{"formula": "LiSr2CuO4", "sg": "P4/mmm", "xc": "GGA-PBEsol", "formation energy [eV/atom]": -2.03}
{"formula": "MnCo7", "sg": "P4/mmm", "xc": "HSE06 hybrid DFT", "remark": "doubtful: it includes the strain energy of another functional's geometry", "formation energy [eV/atom]": 0.02}
{"formula": "NbSn2Te6", "sg": "C2/m", "xc": "MACE-MPA-0 (machine-learned potential)", "remark": "doubtful: it includes the strain energy of another functional's geometry", "formation energy [eV/atom]": -0.21}
{"formula": "SnTiBr6", "sg": "Fm-3m", "xc": "rSCAN", "formation energy [eV/atom]": -1.14}
{"formula": "tricarbon disulfide", "sg": "Cmce", "xc": "r2SCAN meta-GGA", "remark": "doubtful: it includes the strain energy of another functional's geometry", "formation energy [eV/atom]": 0.55}
{"formula": "Rb2CrCl2Br2", "sg": "I4/mmm", "case": "spins ferromagnetic", "xc": "AM05", "remark": "doubtful: it includes the strain energy of another functional's geometry", "formation energy [eV/atom]": -1.40}
{"formula": "caesium lead bromide", "sg": "I4/mcm", "xc": "HSE06 hybrid DFT", "formation energy [eV/atom]": -1.46}
{"formula": "Ni4BSi", "sg": "P4/mmm", "xc": "HSE06 hybrid DFT", "formation energy [eV/atom]": -0.26}
{"formula": "PdIn2Br4Cl2", "sg": "I4/mmm", "xc": "r2SCAN meta-GGA", "formation energy [eV/atom]": -0.71}
{"formula": "Mg2HgMnTe4", "sg": "P3m1", "xc": "HSE06 hybrid DFT", "remark": "not the ground state", "formation energy [eV/atom]": -0.76}
{"formula": "FeIn3", "sg": "P42/mnm", "xc": "SevenNet-0 (machine-learned potential)", "remark": "doubtful: it relaxed to a cell whose proportions differ from the given one's by over 8%", "formation energy [eV/atom]": 0.00}
{"formula": "HfTiP", "sg": "P-62m", "xc": "GGA-PBEsol", "formation energy [eV/atom]": -1.19}
{"formula": "RuPtCu2Al2", "sg": "Fmm2", "xc": "PET-OMAD-S (machine-learned potential)", "formation energy [eV/atom]": -0.09}
{"formula": "KAgHgS2", "sg": "C2/m", "xc": "r2SCAN meta-GGA", "formation energy [eV/atom]": -0.58}
{"formula": "NbTiPt2S8", "sg": "C2/m", "xc": "SevenNet-0 (machine-learned potential)", "remark": "doubtful: it includes the strain energy of another functional's geometry", "formation energy [eV/atom]": -0.72}
{"formula": "C18H12AgS12", "sg": "P-1", "xc": "r2SCAN+D3(BJ)", "formation energy [eV/atom]": 0.04}
{"formula": "Na2InH5", "sg": "P4/mmm", "xc": "DFT-LDA", "formation energy [eV/atom]": -0.05}
{"formula": "CoPtNi2", "sg": "P4/mmm", "xc": "rSCAN", "formation energy [eV/atom]": -0.08}
{"formula": "Y2CoPt3Si4", "sg": "P-4m2", "xc": "vdW-DF-C09", "remark": "doubtful: it includes the strain energy of another functional's geometry", "formation energy [eV/atom]": -1.04}
{"formula": "XeF3", "sg": "P21/c", "xc": "PET-MAD-S 1.6+D3(BJ) (machine-learned potential)", "formation energy [eV/atom]": -0.64}
{"formula": "EuGe2P2", "sg": "R-3m", "xc": "BEEF-vdW", "remark": "doubtful: it includes the strain energy of another functional's geometry", "formation energy [eV/atom]": -0.45}
{"formula": "MnFe2Co4Pt2", "sg": "P3m1", "xc": "r2SCAN meta-GGA", "remark": "doubtful: it includes the strain energy of another functional's geometry", "formation energy [eV/atom]": 0.01}
{"formula": "cadmium carbodiimide", "sg": "R-3m", "xc": "rev-vdW-DF2", "formation energy [eV/atom]": 0.04}
{"formula": "Y2TeS", "sg": "R-3m", "xc": "DFT-LDA", "formation energy [eV/atom]": -1.91}